With r2SCAN, we obtain for MgCrPt6 (P4/mmm) a nearest-neighbour Cr–Pt distance of 2.75 angstrom, a smallest platinum–platinum separation d_min of 2.75 angstrom and a nearest-neighbour Mg–Pt distance of 2.76 angstrom.